DFT results

[mBJ] I7 Sb1 Si1 (P-3): calculated mBJ band gap indirectness (E_dir − E_g) = 0.04 eV
[mBJ] K2PtAs2 (Pnma): calculated mBJ band gap indirectness (E_dir − E_g) = 0.07 eV
[mBJ] pyrargyrite Ag3SbS3 (R3c): calculated mBJ band gap indirectness (E_dir − E_g) = 0.56 eV
[mBJ] In1 Li3 Si2 Zn1 (Pmm2): calculated mBJ band gap indirectness (E_dir − E_g) = 0.25 eV
[mBJ] Hg1 Se1 (R-3): calculated mBJ band gap indirectness (E_dir − E_g) = 0.02 eV
[mBJ] Li1 Rh1 Se2 (P-3m1): calculated mBJ band gap indirectness (E_dir − E_g) = 0.19 eV
[mBJ] tetragonal CsAuI3 perovskite (I4/mmm): calculated mBJ band gap indirectness (E_dir − E_g) = 0.04 eV
[mBJ] half-Heusler LiMgBi: calculated mBJ band gap indirectness (E_dir − E_g) = 0.00 eV
[mBJ] CaMg2Bi2 (P-3m1): calculated mBJ band gap indirectness (E_dir − E_g) = 0.05 eV
[mBJ] Ac1 K1 O6 Sn2 (I-42m): calculated mBJ band gap indirectness (E_dir − E_g) = 0.05 eV
[mBJ] TiIrP (F-43m): calculated mBJ band gap indirectness (E_dir − E_g) = 0.67 eV
[mBJ] K2PtI6 (P4/mnc): calculated mBJ band gap indirectness (E_dir − E_g) = 0.02 eV
[mBJ] As1 Ba4 Bi1 O1 (I4mm): calculated mBJ band gap indirectness (E_dir − E_g) = 0.00 eV
[mBJ] BaPtO3 (P63mc): calculated mBJ band gap indirectness (E_dir − E_g) = 0.03 eV
[mBJ] Lu2 Na1 O4 Rb1 (R-3m): calculated mBJ band gap indirectness (E_dir − E_g) = 0.29 eV
[mBJ] rhombohedral BaBiO3: calculated mBJ band gap indirectness (E_dir − E_g) = 0.92 eV
[mBJ] AuNbI6 (P-31c): calculated mBJ band gap indirectness (E_dir − E_g) = 0.05 eV
[mBJ] Cu1 Li1 Se4 Y2 (R3m): calculated mBJ band gap indirectness (E_dir − E_g) = 0.67 eV
[mBJ] Au1 Se1 Tl1 (Pmma): calculated mBJ band gap indirectness (E_dir − E_g) = 0.75 eV
[mBJ] B1 H1 O2 (P2_12_12_1): calculated mBJ band gap indirectness (E_dir − E_g) = 0.00 eV
[mBJ] monoclinic KLuW2O8: calculated mBJ band gap indirectness (E_dir − E_g) = 0.03 eV
[mBJ] NiAs-type BaO (P6_3/mmc): calculated mBJ band gap indirectness (E_dir − E_g) = 0.05 eV
[mBJ] Bi1 I1 Te1 (Pnma): calculated mBJ band gap indirectness (E_dir − E_g) = 0.05 eV
[mBJ] I1 O2 Ta1 (Cmcm): calculated mBJ band gap indirectness (E_dir − E_g) = 0.26 eV
[mBJ] La1 Li1 P2 Se6 (R3): calculated mBJ band gap indirectness (E_dir − E_g) = 0.00 eV
[mBJ] Br1 Ir1 Se1 (P2_1/m): calculated mBJ band gap indirectness (E_dir − E_g) = 0.07 eV
[mBJ] Ar1 Cl3 Cs1 Zn1 (Cc): calculated mBJ band gap indirectness (E_dir − E_g) = 0.00 eV
[mBJ] Li2Ag4O3 (C2/m): calculated mBJ band gap indirectness (E_dir − E_g) = 0.07 eV
[mBJ] ordered CsGe0.5Si0.5 (C2/c): calculated mBJ band gap indirectness (E_dir − E_g) = 0.02 eV
[mBJ] Ga1 Mg1 Sc1 (F-43m): calculated mBJ band gap indirectness (E_dir − E_g) = 0.05 eV
[mBJ] Cr1 O4 Sb1 (I4_1md): calculated mBJ band gap indirectness (E_dir − E_g) = 0.45 eV
[mBJ] BaAg2GeS4 (I-42m): calculated mBJ band gap indirectness (E_dir − E_g) = 0.13 eV